Simulation summary

crystal  symmetry  theory  remark  energy of mixing from GeSe2 and GeS2 in the I-42d structure [meV/atom]
ordered GeSe0.5S1.5  C2  r2SCAN+D3(BJ)  doubtful: it includes the strain energy of another functional's geometry  3.612